Simulation summary

double perovskite Ba2FeMoO6 in Fm-3m
functional: PBE
lattice constant a: 8.139 Å
measured: a = 8.07 Å (cubic double perovskite)

monoclinic MgZn5O6 in Cm
functional: PBEsol
lattice constant a: 11.80 Å
lattice constant b: 3.244 Å
lattice constant c: 7.639 Å

cubic ZrNb2 in Fd-3m, Hf_Zr defect, 25% Hf
functional: PBEsol
lattice constant a: 7.749 Å
mean distance from the doped site to its 16 nearest neighbours: 3.242 Å
change in volume per atom: -0.299 %

monoclinic Ga3PAs2 in Cm
functional: PBE
lattice constant a: 14.88 Å
lattice constant b: 3.995 Å
lattice constant c: 9.550 Å
density: 4.745 g/cm³
mean distance to the nearest neighbour: 2.429 Å
β of the conventional cell: 105.9 °